Calculated properties

diamond cubic Si, complex formed by Au on a lattice site and a F interstitial defect (Au_Si–F_i), charge +1, spin 1/2, about Cs symmetry, nucleus: Si with 3 Si at 2.34 Å and 1 Au at 2.46 Å, with the most spin by PBEsol on HSE06 geometries (remark: the isotropic part lacks core polarization) -> isotropic ²⁹Si hyperfine coupling a -58.6 MHz, axial ²⁹Si hyperfine coupling b (A∥ = a + 2b) -26.0 MHz
alpha-quartz SiO2 [P3221], vacancy of O next to a vacancy of Si, charge +1, spin 1/2, about C1 symmetry, nucleus: Si with 4 O at 1.57 to 1.90 Å, 1.9 Å from the atom with the most spin by hybrid DFT (HSE06) (remark: this charge is never the stable one; the isotropic part lacks core polarization) -> isotropic ²⁹Si hyperfine coupling a 10.9 MHz, axial ²⁹Si hyperfine coupling b (A∥ = a + 2b) -1.04 MHz
4H-SiC [P63mc], B on C's site next to B on Si's site, 4H polytype, charge -1, spin 1/2, on the hexagonal site of Si and the quasi-cubic site of C, about Cs symmetry, nucleus: Si with 3 C at 1.89 to 1.91 Å and 1 B at 1.94 Å, 1.94 Å from the atom with the most spin by r2SCAN on HSE06 geometries (remark: the isotropic part lacks core polarization) -> isotropic ²⁹Si hyperfine coupling a 13.6 MHz, axial ²⁹Si hyperfine coupling b (A∥ = a + 2b) -0.82 MHz
β-Si3N4 [P63/m], vacancy of N next to a vacancy of Si, charge +1, spin 1, on the N site with 3 Si at a mean 1.73 Å, about C1 symmetry, nucleus: Si with 4 N at 1.69 to 1.74 Å, 1.69 Å from the atom with the most spin by r2SCAN on HSE06 geometries (remark: the isotropic part lacks core polarization) -> isotropic ²⁹Si hyperfine coupling a 13.0 MHz, axial ²⁹Si hyperfine coupling b (A∥ = a + 2b) -1.26 MHz